Calculations on a free-standing (110) film of 6 cation layers cut from tetragonal (P42/nmc) HfO2 (indexed on a 3.6 × 3.6 × 5.2 Å cell, with 2 × (O added as a peroxide) on each face per 26 Å² cell) with PBEsol on r²SCAN+rVV10 geometries (remark: not checked against measurements; the bare film was held to its symmetry) yield a peroxide formation energy per added O, referenced to the clean slab and O2 (negative = exothermic) of -0.197 eV.
Calculations on a free-standing (100) slab of polar orthorhombic (Pca21) Hf0.5Zr0.5O2 with 2 cation layers (polar axis c, Hf and Zr in alternate planes, with 2 H2O taken up on each face per 26 Å² cell) with PBEsol on r²SCAN+rVV10 geometries (remark: the same calculation in r2SCAN+rVV10 missed its lab check; rough, as the bare film leaves this phase) yield an adsorption energy per H2O relative to the bare film (negative if favorable) of -1.218 eV.
With r²SCAN+rVV10, we obtain for a free-standing ZrO2 slab (parent phase: tetragonal P42/nmc, orientation: (100), cation layers: 8) (indexed on a 3.6 × 3.6 × 5.2 Å cell, with 3 HF taken up on each face per 37 Å² cell) (remark: not checked against measurements; it may have no barrier to the lower form; rough, as the bare film leaves this phase; only metastable) an adsorption energy per HF relative to the bare film (negative if favorable) of -1.823 eV.